1. rhombohedral Sc<sub>4</sub>Pt<sub>2</sub>AuAg in R-3m, neutral H interstitial (H<sub>i</sub>), 32-atom cell, from the pure elements: HSE06 (remark: doubtful: it includes the strain energy of another functional's geometry) defect formation enthalpy ΔH<sub>f</sub> 0.00 eV
2. trigonal BaTiP<sub>2</sub>O<sub>8</sub> in P-3: SevenNet-l3i5 (machine-learned potential) formation energy from the elements -2.73 eV atom⁻¹
3. monoclinic SiS<sub>2</sub> in P2<sub>1</sub>/c, Bi-for-Si substitution (Bi<sub>Si</sub>), 1 in 12: r2SCAN+D3(BJ) net magnetic moment of the simulation cell (spin only) 1 μ_B, largest atomic spin magnetic moment 0.214 μ_B
4. HfNb2Pd15Si3 in Cmmm: r2SCAN cell volume per atom 15.4 Å^3/atom
5. tetragonal VGa<sub>3</sub> in I4/mmm: r2SCAN cell volume per atom 14.4 Å^3/atom
6. PbZnTe<sub>2</sub>, neutral Pb vacancy (V<sub>Pb</sub>) in a sheet, 36-atom cell, from the pure elements: PBEsol defect formation enthalpy ΔH<sub>f</sub> 2.32 eV
7. tetragonal InAlP<sub>2</sub> in P-4m2, neutral Ar interstitial (Ar<sub>i</sub>), 32-atom cell, from the pure elements: r2SCAN defect formation enthalpy ΔH<sub>f</sub> 5.02 eV
8. cubic Sc<sub>6</sub>Al<sub>2</sub>N in Fm-3m, neutral H interstitial (H<sub>i</sub>), 36-atom cell: r2SCAN density of states within about 0.4 eV of the Fermi energy 0.830 states/eV per atom
9. CsGaBr4 in Pnma, neutral Br vacancy (site 1 of 3), 24-atom cell, from the pure elements: PBEsol defect formation enthalpy ΔH<sub>f</sub> 2.61 eV
10. WCu6Ni in P4/mmm: PBEsol cell parameter a 3.633 Å, cell length c 7.200 Å, density ρ 10.90 g/cc, mean nearest-neighbour distance 2.524 Å, Cu–neighbour distance averaged over the 12 closest atoms 2.561 Å
11. Sc<sub>2</sub>NiGa, (110)-cut slab, about 9 Å thick (on the ordered crystal's own axes), with Pd for the outermost Ni: HISS density of states within about 0.2 eV of the Fermi energy 0.506 states/eV per atom
12. orthorhombic Cs<sub>3</sub>AgF<sub>4</sub>(100) in Immm, 10.1 Å film: HSE06 surface energy γ 0.26 J/m^2
13. tetragonal TaNbPd(100) in P4/nmm, 6.5 Å film: WC (remark: doubtful: it includes the strain energy of another functional's geometry) surface energy γ 2.92 J/m^2
14. IrAu2Zn5 in C2/m, neutral Ir-on-Zn antisite (next to 4 Au, 2 Ir and 6 Zn), 32-atom cell: r2SCAN density of states within about 0.4 eV of the Fermi energy 0.308 states/eV per atom
15. orthorhombic Sr<sub>2</sub>IrO<sub>3</sub> in Immm: SevenNet-0 (machine-learned potential) bulk modulus K 98 GPa
16. 211 MAX phase Nb<sub>2</sub>AlC, Ni-for-Al substitution (Ni<sub>Al</sub>), 1 in 8: PBEsol density of states within about 0.4 eV of the Fermi energy 0.447 states/eV per atom
17. hexagonal Zr<sub>3</sub>In(0001) in P6<sub>3</sub>/mmc, 10.3 Å film: r2SCAN workfunction 4.04 eV
18. TaMo5 in P-3m1, (11-20) surface, 6.7 Å film: EAM (force field) surface energy γ 2.19 J/m^2
19. La3Y2ScTe6 in C2/m, neutral Sc-on-Y antisite, 36-atom cell: r2SCAN density of states within about 0.4 eV of the Fermi energy 0.686 states/eV per atom
20. Ru5Rh in P-6m2: HSE06 density of states within about 0.4 eV of the Fermi energy 0.694 states/eV per atom
21. AgCu2Al in P4mm: r2SCAN+SOC density of states within about 0.4 eV of the Fermi energy 0.255 states/eV per atom
22. Au4 Ce1 Zn2 in I4/mmm: LDA density of states within about 0.4 eV of the Fermi energy 1.544 states/eV per atom, spin polarization near the Fermi level 32.95 %, largest atomic spin magnetic moment 0.439 μ_B
23. tetragonal IrRhGe<sub>4</sub> in I4<sub>1</sub>/amd: r2SCAN cell parameter a 5.889 Å, cell length c 11.86 Å, density ρ 9.460 g/cc, mean nearest-neighbour distance 2.553 Å, shortest interatomic distance d<sub>min</sub> 2.551 Å
24. trigonal Pt<sub>3</sub>Cu<sub>2</sub> in P-3m1: SevenNet-0 (machine-learned potential) elastic constant C<sub>44</sub> 29.85 GPa, ν (Hill average) 0.389, polycrystalline longitudinal sound velocity 4.004 km s⁻¹, transverse elastic wave velocity in the polycrystal 1.708 km s⁻¹, elastic-constant Debye temperature T<sub>D</sub> 236.9 K
25. trigonal NaLiZnO<sub>2</sub> in P3m1, Cu-for-Zn substitution (Cu<sub>Zn</sub>), 1 in 9: AK13 net magnetic moment of the simulation cell (spin only) 1 μ_B, largest atomic spin magnetic moment 0.596 μ_B
26. Pb3Se2Te in P2/m, (110) surface, 11.4 Å film: r2SCAN surface energy γ 0.37 J/m^2
27. Ru3IrNiAl5 in P4mm, Cu substituting for Ni, 1 in 4: optB88-vdW density of states within about 0.4 eV of the Fermi energy 0.462 states/eV per atom
28. tetragonal Pd<sub>2</sub>InGa in P4/mmm, Si-for-In substitution (Si<sub>In</sub>), 1 in 8: HSE06 density of states within about 0.4 eV of the Fermi energy 0.270 states/eV per atom
29. Cd4HgSeTe4 in Cm, (010) surface, 4.5 Å film: LDA E<sub>vac</sub> − E<sub>CBM</sub> 3.55 eV
30. trigonal Zn<sub>3</sub>Se<sub>2</sub>Te in P31m: Stillinger-Weber (force field) cell volume per atom 24.8 Å^3/atom
31. trigonal HfSn<sub>4</sub>S<sub>2</sub>Se<sub>8</sub> in P3m1, Fe-for-Sn substitution (Fe<sub>Sn</sub>) (site 2 of 4), 1 in 12: rVV10 (remark: doubtful: the moment doesn't fit the electron count, so bands are partly filled on this k-mesh) net magnetic moment of the simulation cell (spin only) 1.577 μ_B, largest atomic spin magnetic moment 1.764 μ_B
32. trigonal NaLiReI<sub>6</sub> in P312: PBEsol+SOC (remark: not the ground state) largest atomic spin magnetic moment 2.103 μ_B, magnitude of the largest atomic orbital magnetic moment 0.067 μ_B